{"compound": "elementary step Rh(MeNC(Me)NMe)(CO)₂* → Rh(CH₃NC(CH₃)NCH₂)(CO)₂* + H* on a C₂H₅-precovered (5.1 nm⁻²) Rh(111) slab", "system": "1.57 nm² cell, Me-amd: N,N'-dimethylacetamidinate", "method": "harmonic transition-state theory on optB88-vdW//rev-vdW-DF2", "remark": "the same calculation in rev-vdW-DF2 missed its lab check on clean surfaces' barriers; any barrier to entering the layer is left out; may be too fast, as any rise to the separated fragments isn't counted", "log10 of the reaction probability per collision from the gas (300 °C, if the layer doesn't block it)": -4.3}
{"compound": "polar orthorhombic (Pca21) Hf0.5Zr0.5O2 with Al on 6.25% of the cation sites and F on 3.12% of the anion sites", "system": "stress-free, one quasi-random Hf15Zr15Al2O62F2 cell, single domain, axis 1 the long one and 3 along the polarization as counted from fluorite", "method": "DFT-r2SCAN", "remark": "not checked against measurements", "piezoelectric constant e33 [C/m²]": -1.44, "piezoelectric constant e31 [C/m²]": -2.44, "piezoelectric constant e32 [C/m²]": -1.73, "piezoelectric constant e15 [C/m²]": -0.48, "piezoelectric constant e24 [C/m²]": 0.57}
{"compound": "vanadium mononitride", "space_group": "P-6m2", "system": "vacancy-assisted Ca migration, on the V sublattice, in a pair with one V vacancy", "method": "PBEsol on r²SCAN geometries", "remark": "not checked against measurements; a structure wasn't relaxed in its final electronic state; activation energies built on it missed their lab check", "migration barrier (within the (001) plane) [eV]": 2.73, "upper bound on the migration barrier (in all three dimensions) [eV]": 2.92, "top of the highest hop in which the guest moves (above the lowest guest-vacancy pair) [eV]": 0.60}
{"compound": "amorphous InGaZnO_x (In/Ga/Zn molar ratio 2/1/2)", "system": "O atom (bonded to 2 Ga and 1 Zn; 3.50 Å from the defect) at interstitial H (charge -1; as a hydroxyl; nearest metals Ga at 2.3 Å, Ga at 2.5 Å, Ga at 2.6 Å, Zn at 2.6 Å and In at 2.6 Å)", "method": "LAK on r²SCAN geometries", "remark": "such values missed their lab check; a learned potential made the glass; metals trap two of the electrons, and in HSE06 such forms are almost never as stable as charge +1; includes a lasting rearrangement of the glass", "quadrupole coupling C_Q of ¹⁷O [MHz]": 4.00}
{"compound": "beta-gallia", "system": "Ta-for-Ga substitution, q = +2 defect at the Ga(oct) position", "method": "r²SCAN + T-matrix", "remark": "not checked against measurements; the defect's scattering is probably a little low; a charged defect's resonance can depend on the cell's size", "lowest resonant phonon-scattering frequency (sharp or broad, from the scattering phase shifts) [THz]": 2.3}
{"compound": "gas-phase dissociation Cu(OH)(iPr-amd)⁻ (rearranged) → Cu(iPr-amd) + OH⁻", "system": "iPr-amd: N,N'-diisopropylacetamidinato", "method": "ωB97M-V//ωB97X-D3(BJ)", "remark": "not checked against measurements; the double hybrid and the other functionals disagree", "dissociation energy at 0 K [eV]": 3.75}
{"compound": "unsupported (101) thin film of I41/amd anatase TiO₂ with a thickness of 6 metal-atom layers", "system": "(2×1) surface supercell, unpassivated, 1 La_Ti + 1 F_O per 39 Å², dopants in the central layers", "method": "r²SCAN+rVV10", "remark": "not checked against measurements", "shortest distance from La to F [Å]": 2.32, "mean change in the bond vectors far from the dopants [Å]": 0.04}
{"compound": "O-deficient site (V_O) with added F close to the a-La₂O₃/a-SiO₂ interface", "system": "2.4 Å into the a-La₂O₃ from interface 1", "method": "DFT-HSE06", "remark": "one site in one model", "net spin moment (charge state -1) [μB]": 0.00, "length of the F atom's shortest bond, to La (charge state -1) [Å]": 2.491, "intrinsic atomic orbital (IAO) charge of the F atom (charge state -1) [e]": -0.54}
{"compound": "W/o-HfO₂/W stack in short circuit ((001)-oriented Pca2_1 film, (110)-oriented metal)", "system": "8 cation planes thick, bcc W strained to fit the film, abrupt single-domain model, polarization counted from cubic fluorite, with 1/2 N added for each outermost cation at its top interface, polarized away from the top interface, at the interface that the polarization points toward", "method": "r²SCAN+rVV10", "remark": "not checked against measurements", "distance from the film's outermost cations to the electrode's first plane [Å]": 2.55, "buckling of the electrode's first plane [Å]": 0.34, "Bader charge of the nearer half of the electrode [e/nm²]": -0.12, "mean Bader charge of the film's outermost O [e]": -1.26, "greatest height of the film's O beyond its outermost cations [Å]": 0.87}
{"compound": "a-InGaZnO₄ model prepared by cooling at 3 K/ps", "system": "O atom (neighbours Ga at 1.81 Å (which has 4 O), In at 2.13 Å (6 O), In at 2.20 Å (5 O), In at 2.63 Å (5 O); 2.5 Å from the defect) at an O vacancy (charge 0; the missing O was bonded to 2 In and 1 Ga; nearest metals Ga at 1.5 Å, In at 1.8 Å, In at 2.4 Å, Zn at 3.2 Å and Zn at 3.2 Å), smeared by 1 eV, energy axis anchored to the peak position measured for ZnO", "method": "r²SCAN with a full core hole", "remark": "not checked against measurements; a learned potential made the glass", "peak cross-section of the O K-edge absorption (1st of 3 peaks) [Mb]": 0.90, "peak cross-section of the O K-edge absorption (2nd of 3 peaks) [Mb]": 0.81, "peak cross-section of the O K-edge absorption (3rd of 3 peaks) [Mb]": 0.64}
{"compound": "ordered Hf₀.₅Zr₀.₅O₂", "space_group": "Pc", "system": "C-for-O substitution, at an O site coordinated by 2 Hf and 2 Zr (mean distance 2.19 Å), magnetic moment 0 μB in charge state +2 and 1 μB in charge state +1, metastable configuration in charge state +1", "method": "HISS", "remark": "it has rearranged away from the named sites; one charge is never the lowest (negative U); from an extrapolated curve; such barriers missed their lab check, and real ones can be far lower", "classical capture barrier from the configuration-coordinate curves (electron capture at charge +2) [eV]": 0.03}
{"compound": "GaN(10-10) slab whose top Ga atoms each carry one OH and whose top N atoms each carry one H", "system": "recoil ejection of NH from the surface, center-of-mass impulse on NH along the outward normal, with its N atom 2.22 Å below the highest atom and 3 N-Ga bonds to the substrate, cell area 0.99 nm², T = 0 K", "method": "PBEsol on r²SCAN geometries", "remark": "not checked against measurements", "frozen-atom removal energy (to take neutral NH far away with every atom frozen) [eV]": 6.90}
{"compound": "decomposition of SiH₄* to SiH₃* + H* over silicon-terminated tetragonal MoSi₂(112) with preadsorbed iodine (6.5 atoms/nm²)", "system": "slab area 1.24 × 10⁻¹⁴ cm² per cell", "method": "harmonic transition-state theory on optB88-vdW//rev-vdW-DF2", "remark": "the same calculation in rev-vdW-DF2 missed its lab check on clean surfaces' barriers; the surface itself rearranges; the layer rearranges into a lower form than its reference; the layer has a lower arrangement that the search missed", "log10 of the backward rate constant in s⁻¹ (300 °C, per site at unit coverages)": 6.0}
{"compound": "bare Ir(111)", "system": "band of the bend of CH bonded to two C and Pt (mixed with the bend of CH bonded to two C and Ir; C-C stretch of CH bonded to two C and Pt; the 2nd highest in wavenumber of 4 such; one mode per cell) at the reacting site after the step Pt(MeCp)Me3 → Pt(MeCp)Me2* + Me*, 1.0 nm² cell", "method": "DFT-PBEsol", "remark": "such values missed their lab check in r2SCAN+rVV10; other bonds also changed, which the equation doesn't show; the product may have lower forms", "harmonic wavenumber [cm-1]": 1033}
{"compound": "amorphous indium-zinc oxide (1:1 In:Zn)", "system": "O atom (bonded to 2 In and 2 Zn; 3.29 Å from the defect) at interstitial H (charge -1; as H on metal; nearest metals Zn at 1.6 Å, Zn at 1.7 Å, In at 3.3 Å, Zn at 3.5 Å and In at 3.6 Å)", "method": "LAK on r²SCAN geometries", "remark": "such values missed their lab check; a learned potential made the glass; usually not the lowest form at this charge", "quadrupole coupling C_Q of ¹⁷O [MHz]": 2.72}
{"compound": "carbon", "space_group": "Fd-3m", "system": "substitutional Fe, ground-state structure at each charge state q", "method": "DFT-HSE06", "transition level above the valence band top at a hydrostatic volume change of -1.5% (+1/0) [eV]": 0.354, "transition level above the valence band top at a hydrostatic volume change of +1.5% (+1/0) [eV]": 0.371, "transition level above the valence band top at -2% biaxial strain in the (001) plane in the most favourable orientation (+1/0) [eV]": 0.288, "transition level above the valence band top at +2% biaxial strain in the (001) plane in the most favourable orientation (+1/0) [eV]": 0.175, "transition level above the valence band top at -1% strain under uniaxial stress along [110] in the most favourable orientation (+1/0) [eV]": 0.329, "transition level above the valence band top at +1% strain under uniaxial stress along [110] in the most favourable orientation (+1/0) [eV]": 0.315}
{"compound": "SiH2CH3 adsorbed on Ru/Si-terminated CsCl-type RuSi(110) precovered with 8.2 CH3 per nm²", "system": "slab area 0.97 × 10⁻¹⁴ cm² per cell", "method": "optB88-vdW//rev-vdW-DF2", "remark": "the same calculation in rev-vdW-DF2 missed its lab check on clean surfaces; the surface itself rearranges; the layer rearranges into a higher form than its reference, and a lower one may exist", "formation energy (against CH4(g), SiH4(g) and H2(g)) [eV]": -0.11, "change in adsorption energy from the clean surface (positive if weaker) [eV]": 0.93}
{"compound": "clean Ni(111)", "system": "surface Ni atom (bonded to 9 Ni, and to Co of the adsorbate; 0.1 Å below the adsorbate-free surface's top heavy atom) beside the adsorbed product of the step CoCp(CO)2 → Co(C5H5)(CO)* + CO*, at a coverage of 1.20/nm²", "method": "r²SCAN+rVV10", "remark": "the product may have lower forms", "shortest bond length Ni-Ni [Å]": 2.39, "longest bond length Ni-Ni [Å]": 2.51, "bond length Ni-Co (to the adsorbate) [Å]": 2.27}
{"compound": "clean Cu(111)", "system": "C atom (bonded to 3 H and O; one of 3 alike) of intact adsorbed SiMe(OMe)3, at a coverage of 1.14/nm²", "method": "RPBE ΔSCF on r²SCAN+rVV10 geometries", "remark": "not checked against measurements", "core-level C 1s binding-energy shift (relative to C bonded to 3 H and O in gaseous SiMe(OMe)3, after adding the adsorbate-free surface's work function) [eV]": -0.84}
{"compound": "trigonal LN", "system": "Pd-for-Li substitution", "method": "DFT-r2SCAN", "Bader charge of the Pd atom (defect charge +3) [e]": 1.52, "Bader charge of the Pd atom (defect charge +1) [e]": 1.07, "Bader charge of the Pd atom (defect charge -1) [e]": 0.33}
{"compound": "aqueous conversion of [TeOF(OH)2]⁻ (seesaw, singlet) to [TeF(OH)4]⁻ (square pyramidal, singlet)", "system": "equation balanced using liquid H2O", "method": "LC-ωPBE-D3(BJ)/SMD//B3LYP-D4 with no outer waters", "remark": "not checked against measurements", "standard Gibbs energy change at 25 °C [kJ/mol]": 29.5}
{"compound": "baddeleyite-type hafnium dioxide", "system": "Ca-for-Hf substitution next to a N-for-O substitution, charge 0, spin 1/2, on the O site with 3 Hf at a mean 2.08 Å, about C1 symmetry, nucleus: O with 1 N at 1.37 Å, 2 Hf at 2.15 to 2.16 Å and 1 Ca at 2.37 Å, 1.37 Å from the atom with the most spin", "method": "DFT-HSE06", "isotropic ¹⁷O hyperfine coupling a [MHz]": -18.2, "axial ¹⁷O hyperfine coupling b (A∥ = a + 2b) [MHz]": -31.9, "quadrupole coupling eQVzz/h of ¹⁷O [MHz]": -10.0, "field-gradient asymmetry η": 0.18, "net spin on the atom (in its Voronoi cell) [electrons]": 0.177, "net s spin on the atom (in its PAW sphere) [electrons]": 0.003}
{"compound": "aqueous half-reaction [VOF(OH)2] + H2O + e⁻ ⇌ [VOF(OH)2(H2O)]⁻", "method": "LC-ωPBE-D3(BJ)/SMD//B3LYP-D4 with no outer waters and a literature proton hydration energy", "remark": "the same calculation in ωB97M-V/SMD missed its lab check; the method's mean absolute error on like measurements is 0.44 V", "standard reduction potential vs SHE [V]": 0.33}
{"compound": "A-lanthanum(III) oxide", "system": "Hf-for-La substitution next to a native O interstitial, charge +1, at a 6-fold site of O, C1 symmetry, local vibrational mode: the only one found about its light atoms, mainly a stretch of O-O", "method": "RPBE at r²SCAN's lattice", "remark": "its lab check passed, but had no case like this", "harmonic wavenumber [cm-1]": 866}